Simulation summary

When a neutral Ca-on-Au antisite (CaAu) (next to 12 Au) in Au₇Ca in Fm3̄m, #225 (32-atom cell, Ca-rich) is calculated with optB88-vdW (remark: doubtful: it includes the strain energy of another functional's geometry), the formation enthalpy is -2.62 eV. We ran HSE on a neutral missing O atom (VO) in FeNiO₆Sr₂ in Fm3̄m, #225 (40-atom cell) and found that its largest atomic spin magnetic moment is 3.333 Bohr magnetons. When Sn substituting for Al (site 1 of 6) in RhCu3Al6 in P3m1 (1 in 18) is calculated with r²SCAN, the unit cell dimension a is 4.163 angstrom, the cell parameter along the c axis is 10.03 angstrom, the average distance from the dopant site to its 11 nearest neighbors is 2.862 angstrom and the per-atom volume change ΔV/V_0 is 1.743 %. We ran GGA-PBEsol on a neutral In-on-Y antisite (next to 6 In, 3 Pd and 5 Rh) in Y2Rh3PdIn2 in P3m1 (32-atom cell) and found that its D(E) averaged from about 0.4 eV below to about 0.4 eV above E_F is 0.613 states/eV per atom. When RhSi₂Ti₂ in P4/mbm, #127 is calculated with GGA-PBEsol, the frequency of the lowest Γ-point optical mode (negative values denote imaginary frequencies) is 111.8 cm^-1. When Cd on the Au site (CdAu) in AuCaGa₆ in P4/mmm, #123 (1 in 4) is calculated with r2SCAN+SOC (remark: doubtful: it includes the strain energy of another functional's geometry), the substitution energy E_sub is 1.46 eV. We ran r2SCAN-L on MnWB4 in P21/m and found that its magnetization M is 0.33 μB/atom. When a (100) slab of GePtTe in Pca2₁, #29 (12.5 Å film) is calculated with HSE (remark: doubtful: it includes the strain energy of another functional's geometry), the surface energy per unit area is 0.92 J/m².